Simulation summary

Q: What does r2SCAN give for the (11-21) surface of C40 TiSi2 in P6222?
A: The surface energy is 1.77 J m⁻².

Q: What does r2SCAN+rVV10 give for β-Ga2Se3(010) surface?
A: The surface energy is 0.51 J m⁻².

Q: What does r2SCAN give for orthorhombic Co2FeO4(001) surface in Imma, no. 74?
A: The surface energy is 1.48 J m⁻².

Task: estimate the r2SCAN result for triclinic Cu2ZnSiSeS3(010) surface in P1, no. 1.
Answer: surface energy 0.52 J m⁻²

Task: estimate the r2SCAN result for antiperovskite Sr3PbO(110) surface.
Answer: surface energy 0.70 J m⁻²

Task: estimate the r2SCAN+rVV10 result for tetragonal Hf7ZrO16(100) surface in I-4m2, no. 119.
Answer: surface energy 1.79 J m⁻²

Q: What does r2SCAN give for tetragonal Mn3Co4Ga(112) surface in I4/mmm, no. 139?
A: The surface energy is 2.14 J m⁻².

Q: What does r2SCAN give for tetragonal Ti3P(100) surface in P42/n, no. 86?
A: The surface energy is 2.15 J m⁻².

Task: estimate the r2SCAN+rVV10 result for tetragonal AgCuIn2Se4(100) surface in I-4, no. 82 (remark: perhaps lowered by a distortion).
Answer: surface energy 0.86 J m⁻²

Task: estimate the r2SCAN result for rhombohedral Mg3TeO6(21-34) surface in R-3, no. 148.
Answer: surface energy 1.51 J m⁻²

Task: estimate the r2SCAN+rVV10 result for tetragonal AgMg2AlTe4(001) surface in I-42m, no. 121.
Answer: surface energy 0.53 J m⁻²

Task: estimate the r2SCAN+rVV10 result for the (112) surface of Al2BiP in I-42d.
Answer: surface energy 0.90 J m⁻²

Task: estimate the PBEsol result for hexagonal Sm3TiSb5(11-20) surface in P63/mcm, no. 193.
Answer: surface energy 0.77 J m⁻²

Q: What does r2SCAN give for trigonal BaSr2O3(10-12) surface in P-3m1, no. 164?
A: The surface energy is 0.52 J m⁻².

Task: estimate the r2SCAN+rVV10 result for tetragonal CaCd3Se4(110) surface in I-42m, no. 121 (remark: perhaps lowered by a distortion).
Answer: surface energy 0.56 J m⁻²

Task: estimate the r2SCAN result for orthorhombic GeS2(011) surface in Fdd2, no. 43.
Answer: surface energy 0.23 J m⁻²

Task: estimate the r2SCAN result for the (10-11) surface of HfIrSn in P-62m.
Answer: surface energy 1.47 J m⁻²

Task: estimate the r2SCAN result for monoclinic Mg2HgZn2Se5(101) surface in C2, no. 5.
Answer: surface energy 0.42 J m⁻²

Task: estimate the PBEsol result for monoclinic Dy2MgTiO6(11-3) surface in P21/c, no. 14.
Answer: surface energy 1.35 J m⁻²

Task: estimate the r2SCAN result for orthorhombic Mn5GeSi2(100) surface in Amm2, no. 38.
Answer: surface energy 1.52 J m⁻²

Q: What does r2SCAN give for the (110) surface of AuSi in Cmcm?
A: The surface energy is 0.65 J m⁻².

Task: estimate the r2SCAN result for tetragonal WNi6Al(112) surface in P4/mmm, no. 123 (ISPIN = 1).
Answer: surface energy 2.25 J m⁻²

Q: What does r2SCAN give for the (31-3) surface of Co2Ge3 in C2/c?
A: The surface energy is 1.27 J m⁻².

Task: estimate the r2SCAN result for the (112) surface of BaLaCuO2(BO3) in P4bm (remark: may be polar).
Answer: surface energy 1.04 J m⁻²